## trigonal TaZrSTe3 (#156), biaxially strained by +1.5% in the (0001) plane
HSE06+D3(BJ) results
density of states within about 0.2 eV of the Fermi level: 0.482 states/eV per atom
energy relative to the unstrained cell: 4.825 meV/atom
mean in-plane stress, positive in tension: 2.024 GPa

## trigonal Re2Mo2S7Se (#156), at p = 2 GPa
r2SCAN+D3(BJ) results
lattice constant a: 3.164 Å
lattice constant c: 24.04 Å
density: 6.913 g/cm³
mean distance to the nearest neighbour: 2.399 Å